Computed values

RuIr (space group No. 187) by r2SCAN => ρ 17.59 g/cc, energy above the lowest-energy combination of other phases 21 meV/atom, cohesive energy of the solid 6.72 eV per atom, density of states at the Fermi level 0.88 per eV per atom
GeV2O4(OH)2 (space group Pnma) by r2SCAN+U => ρ 4.28 g/cc, energy above the lowest-energy combination of other phases 4 meV/atom
MoAlGe (space group No. 22) by r2SCAN => ρ 7.22 g/cc, energy above the lowest-energy combination of other phases 29 meV/atom, cohesive energy of the solid 4.60 eV per atom, density of states at the Fermi level 0.55 per eV per atom
Li3Cu2AlSi2S8 (space group No. 28) by HSE06 => ρ 2.68 g/cc
TaGaSn (space group No. 129) by r2SCAN => ρ 10.59 g/cc, cohesive energy of the solid 4.57 eV per atom, density of states at the Fermi level 0.641 per eV per atom
CoReN2 (space group No. 174) by r2SCAN => ρ 10.62 g/cc, energy above the lowest-energy combination of other phases -4 meV/atom, cohesive energy of the solid 5.51 eV per atom
BaLuAuSe3 (space group Cmcm) by r2SCAN => ρ 7.84 g/cc, energy above the lowest-energy combination of other phases 50 meV/atom, cohesive energy of the solid 4.57 eV per atom
AlF3 (space group Fd-3m) by r2SCAN => ρ 2.50 g/cc, energy above the lowest-energy combination of other phases 19 meV/atom, cohesive energy of the solid 5.40 eV per atom [lab value: AlF3 (R-3c): cohesive energy 2067.5 kJ/mol, or 5.3571 eV per atom (298.15 K, enthalpy of atomisation at 298 K); AlF3 (trigonal, R-3c): density 3.1 g/cm³]
CuVO4 (space group No. 15) by r2SCAN+U => ρ 3.32 g/cc, energy above the lowest-energy combination of other phases 119 meV/atom
Rb3Cr7O12 (space group C2/m) by r2SCAN => ρ 5.13 g/cc, energy above the lowest-energy combination of other phases 21 meV/atom, cohesive energy of the solid 5.00 eV per atom
NaMg2Nb3WRu (space group P4/nmm) by r2SCAN => ρ 6.71 g/cc, cohesive energy of the solid 4.85 eV per atom, density of states at the Fermi level 0.636 per eV per atom
Sc2GeAs (space group R-3m) by r2SCAN => ρ 4.76 g/cc, energy above the lowest-energy combination of other phases 127 meV/atom, cohesive energy of the solid 4.82 eV per atom, density of states at the Fermi level 0.43 per eV per atom
Li4Ca3Si2N6 (space group No. 12) by r2SCAN => ρ 2.87 g/cc, energy above the lowest-energy combination of other phases -28 meV/atom, cohesive energy of the solid 4.53 eV per atom
MnCoP (space group Pnma) by r2SCAN => ρ 7.10 g/cc, energy above the lowest-energy combination of other phases -103 meV/atom, cohesive energy of the solid 4.42 eV per atom, density of states at the Fermi level 0.29 per eV per atom
LuCo15Ga16 (space group No. 225) by r2SCAN => ρ 9.26 g/cc, cohesive energy of the solid 3.92 eV per atom, density of states at the Fermi level 0.189 per eV per atom
Mo7N13 (space group No. 164) by r2SCAN+rVV10 => ρ 7.49 g/cc, energy above the lowest-energy combination of other phases 39 meV/atom, cohesive energy of the solid 5.70 eV per atom, density of states at the Fermi level 0.07 per eV per atom
Sr3CaNb4Si2O14 (space group No. 4) by SCAN => ρ 4.98 g/cc
Nd3MnSi5 (space group No. 189) by r2SCAN => ρ 5.60 g/cc, energy above the lowest-energy combination of other phases 23 meV/atom, density of states at the Fermi level 0.35 per eV per atom
Li2MgZn2Sn2S8 (space group No. 81) by r2SCAN => ρ 3.30 g/cc, cohesive energy of the solid 3.51 eV per atom
Ni3SnGe (space group Pnma) by r2SCAN => ρ 8.87 g/cc, energy above the lowest-energy combination of other phases 7 meV/atom, cohesive energy of the solid 4.46 eV per atom, density of states at the Fermi level 0.58 per eV per atom
Y6RuTe2 (space group P-62m) by r2SCAN+rVV10 => ρ 6.16 g/cc, energy above the lowest-energy combination of other phases 1 meV/atom, cohesive energy of the solid 5.03 eV per atom, density of states at the Fermi level 0.80 per eV per atom
HfAuGa (space group No. 186) by r2SCAN => ρ 13.52 g/cc, energy above the lowest-energy combination of other phases -38 meV/atom, cohesive energy of the solid 4.79 eV per atom, density of states at the Fermi level 0.25 per eV per atom
Na2Li9Ti19WB48 (space group No. 191) by r2SCAN => ρ 3.57 g/cc, energy above the lowest-energy combination of other phases 7 meV/atom, cohesive energy of the solid 6.06 eV per atom, density of states at the Fermi level 0.12 per eV per atom
Sm3Au3Sb4 (space group I-43d) by r2SCAN => ρ 10.16 g/cc, energy above the lowest-energy combination of other phases -56 meV/atom
InTi15O32 (space group No. 38) by r2SCAN+U => ρ 3.98 g/cc
CeTi2O6 (space group No. 12) by r2SCAN+U => ρ 4.91 g/cc, energy above the lowest-energy combination of other phases 7 meV/atom
VSe2 (space group No. 58) by r2SCAN+rVV10 => ρ 5.75 g/cc, energy above the lowest-energy combination of other phases 39 meV/atom, cohesive energy of the solid 4.26 eV per atom
Sr2Pb6La4V5S22 (space group No. 2) by r2SCAN+rVV10 => ρ 5.50 g/cc, energy above the lowest-energy combination of other phases 3 meV/atom, cohesive energy of the solid 4.90 eV per atom
Ag3Cl2F2 (space group No. 2) by r2SCAN => ρ 5.48 g/cc, energy above the lowest-energy combination of other phases 3 meV/atom, cohesive energy of the solid 2.79 eV per atom, density of states at the Fermi level 0.50 per eV per atom
Tl2Ba3Mo3Re2O20 (space group No. 88) by r2SCAN => ρ 5.78 g/cc, energy above the lowest-energy combination of other phases 7 meV/atom, cohesive energy of the solid 5.62 eV per atom
TlSnSbO6 (space group No. 149) by r2SCAN => ρ 7.77 g/cc, cohesive energy of the solid 4.19 eV per atom
Si2(CN2)N2 (space group No. 41) by r2SCAN => ρ 2.23 g/cc, energy above the lowest-energy combination of other phases 85 meV/atom, cohesive energy of the solid 5.93 eV per atom